Calculated properties

Q: What does r²SCAN give for β-molybdenum monoboride (-0.5% equibiaxial strain in (010))?
A: The longest distance from B to its first shell of neighbours is 1.839 Å and the strain normal to the (010) plane is 0.402 %.

Task: estimate the r²SCAN result for titanium silver boride (TiAgB) (space group Cmcm) (+1.2% equibiaxial strain in (100)).
Answer: longest distance from B to its first shell of neighbours 1.775 Å and strain normal to the (100) plane -1.205 %

Task: estimate the r²SCAN result for AlBN2 (space group Pmc2_1) (-1.2% equibiaxial strain in (100)).
Answer: longest distance from B to its first shell of neighbours 1.684 Å and strain normal to the (100) plane 0.597 %

Task: estimate the HSE06+D3 result for BClBrI (space group P2_1/m) (at 2 gigapascals).
Answer: longest distance from B to its first shell of neighbours 2.099 Å and change in volume -22.07 %

Task: estimate the r²SCAN result for CoB (space group Pnma) (+1.6% biaxial strain in the (001) plane).
Answer: longest distance from B to its first shell of neighbours 2.159 Å and strain normal to the (001) plane -1.280 %

Q: What does HSE give for AlB2P2As (space group Imm2) (at 2.5 gigapascals)?
A: The longest distance from B to its first shell of neighbours is 2.070 Å and the change in volume is -1.857 %.

Q: What does r²SCAN give for AlBAsSb (space group Pmm2)?
A: The longest distance from B to its first shell of neighbours is 2.313 Å.

Q: What does r²SCAN give for CrB-type niobium monoboride (-1.6% equibiaxial strain in (001))?
A: The longest distance from B to its first shell of neighbours is 1.897 Å and the strain normal to the (001) plane is 0.844 %.

Q: What does r²SCAN give for SrBiBS4 (space group C2/m) (+1.2% equibiaxial strain in (100))?
A: The longest distance from B to its first shell of neighbours is 1.807 Å and the strain normal to the (100) plane is -0.780 %.

Task: estimate the r²SCAN+rVV10 result for AlB2N3 (space group Cm) (at 16 gigapascals).
Answer: longest distance from B to its first shell of neighbours 1.465 Å and change in volume -7.575 %

Q: What does r²SCAN+rVV10 give for AlB3N4 (space group Cm) (-0.8% uniaxial deformation along [100])?
A: The longest distance from B to its first shell of neighbours is 1.475 Å and the mean transverse strain is 0.045 %.

Q: What does r²SCAN+rVV10 give for boron nitride (BN) (space group Fmm2)?
A: The longest distance from B to its first shell of neighbours is 1.445 Å.